Calculated properties

Cd<sub>2</sub>Ni<sub>3</sub>Co<sub>3</sub>N<sub>2</sub> (Pmmm, orthorhombic), +3% uniaxial strain along [100] | PET-OMat-S (machine-learned potential) | cell volume per atom 12 Å³ per atom
RhMn (Pm-3m, cubic) | MACE-MPA-0 (machine-learned potential) | v<sub>L</sub> (polycrystal) 5.650 km s⁻¹ | polycrystalline shear wave velocity 2.896 km s⁻¹ | Debye temperature from elastic constants 399.2 K
2H-SiC (P63mc), started as wurtzite | PBE+D3(BJ) (remark: doubtful: it includes the strain energy of another functional's geometry) | formation energy -0.3 eV atom⁻¹ [measured: SiC (phase not stated): formation enthalpy -65.3 kJ/mol (298 K, marked uncertain)]
FeAgOTe (R3m, rhombohedral) | DFT-PBE (remark: not the ground state) | cell volume per atom 20 Å³ per atom
1T-HfSe2 (P-3m1) | PBE+D3(BJ) | cell volume per atom 24 Å³ per atom
ordered Cd<sub>0.5</sub>Hg<sub>0.25</sub>Zn<sub>0.25</sub>Se (Cm, monoclinic), -2% biaxial strain in the (001) plane | PET-OMat-S (machine-learned potential) | cell volume per atom 28 Å³ per atom
ZnCr<sub>2</sub>O<sub>4</sub> (zinc chromite) (I4<sub>1</sub>/amd, tetragonal), +2.25% biaxial strain in the (001) plane, other dimensions held | DFT (LDA) | conduction-band effective mass 0.85 m0
ordered In<sub>0.25</sub>Al<sub>0.75</sub>As (P-4m2, tetragonal), on the lattice of GaAl3As4 | GW (G₀W₀@PBE) | computed VBM–CBM gap 1.9 eV
Ga<sub>2</sub>InP<sub>3</sub> (P3m1, trigonal), +1.5% biaxial strain in the (0001) plane, other dimensions held | DFT-PBEsol | conduction-band effective mass 0.08 m0
AlSc<sub>2</sub>Mg (Fm-3m, cubic) | DFT-PBEsol | theoretical density 2.889 g/cm^3 | mean nearest-neighbor separation 2.976 Å | a 6.873 Å | average of the 8 shortest interatomic distances from the Sc site 2.976 Å
MoSeTe, sheet | DFT (LDA) | workfunction 4.9 eV
SnTi<sub>3</sub>O<sub>8</sub> (R-3, rhombohedral) | DFT-PBEsol | hole effective mass (harmonic mean over directions) 0.750 m0
In<sub>2</sub>Ni<sub>4</sub>BaSi<sub>4</sub> (I-42m, tetragonal) | DFT-PBE | maximum local spin moment 0.000 μB
ordered Mg<sub>0.4</sub>Zn<sub>0.6</sub>O (Imm2, orthorhombic), +3.6% biaxial strain in the (010) plane | MACE-MPA-0 (machine-learned potential) | strain energy per atom 20.79 meV per atom | average of the two in-plane principal stresses (tension taken as positive) 7.259 GPa
Sn<sub>2</sub>Cu<sub>3</sub>In<sub>2</sub> (C2/m, monoclinic) | PET-OMat-S (machine-learned potential) (remark: doubtful; without LO-TO splitting) | highest phonon wavenumber at q = 0 (without LO–TO splitting) 185 cm⁻¹
chalcopyrite CuInSe2 (I-42d), +0.8% uniaxial strain along [110] | DFT-HSE06 | computed min. direct gap 0.743 eV [measured: unstrained CuInSe2 (chalcopyrite, I-42d): band gap 1.02 eV]
GeSi<sub>5</sub> (I-4m2, tetragonal) | GFN1-xTB (tight binding) (remark: without LO-TO splitting) | highest phonon wavenumber at q = 0 (without LO–TO splitting) 440 cm⁻¹
TaC (tantalum(IV) carbide) (P6<sub>3</sub>mc, hexagonal) | DFT-PBEsol | density of electronic states g(E) within roughly 0.4 eV on either side of the Fermi level 0.420 states/eV per atom
ScAlO<sub>3</sub> (scandium orthoaluminate) (R3c, rhombohedral) | DFT (LDA) | computed min. direct gap 4.840 eV
GdLuO3 (P3m1), on the lattice of LaLuO3 | DFT-HSE06 | maximum local spin moment 6.848 μB
InGa3Sb4 (I-42m), Fmm2 order | DFT-r2SCAN | ΔE vs. P-4m2 order -1.592 meV per atom
ordered Co<sub>2</sub>Hf<sub>0.5</sub>Zr<sub>0.5</sub>Si<sub>2</sub> (C2/m, monoclinic), -2.4% biaxial strain in the (001) plane | PBE+rVV10L | density of electronic states g(E) within roughly 0.2 eV on either side of the Fermi level 0.525 states/eV per atom
SnNbSr<sub>2</sub>O<sub>6</sub> (P4/mmm, tetragonal) | PW91 | density of electronic states g(E) within roughly 0.2 eV on either side of the Fermi level 0.224 states/eV per atom | modulus of rigidity (Hill average) 73.43 GPa | Hill-averaged Young's modulus 181.2 GPa | C11 253.8 GPa | C12 38.54 GPa | C13 49.04 GPa
Mn<sub>2</sub>Na<sub>8</sub>K<sub>6</sub>O<sub>9</sub> (P-3, trigonal) | PBE+U | formation energy -1.5 eV atom⁻¹